DFT results

According to r2SCAN+rVV10, Mg8O7(OH)2 (space group C2/m) has a modulus of elasticity in shear of 99 GPa and a Young's modulus of 240 GPa.
According to r2SCAN+U, BaLaBiNiO6 (space group I-4) has a highest magnetic moment on any atom of 1.67 μB, a spontaneous magnetization of 0.00 T and an energy of the lowest non-ferromagnetic order relative to the ferromagnetic state of -38 meV per magnetic atom.
At the r2SCAN+U level, Fe7O9F3 (space group P1) shows a volume of 10.5 Å³/atom.
According to DFT-PBE, TmOs3B2 (space group P6/mmm) has a crystal density of 15.78 g cm⁻³, an energy relative to the most stable decomposition products of 76 meV per atom and a N(EF) of 0.47 per eV per atom.
At the r2SCAN+U level, Ba3MnAsF5 (space group P4/nmm) shows a volume of 20.8 Å³/atom.
At the r2SCAN+U level, CsMo2O2(PO4)(P2O7) (space group P2_1) shows a formation energy from the elements of -2.35 eV atom⁻¹.
At the DFT-r2SCAN level, Tl2MgF6 (space group Imma) shows a crystal density of 5.72 g cm⁻³, an energy relative to the most stable decomposition products of 32 meV per atom and a cohesive energy of 3.83 eV atom⁻¹.
At the DFT-r2SCAN level, SrIn4 (space group P2_1/c) shows a magnetic moment of 0.00 Bohr magnetons per atom.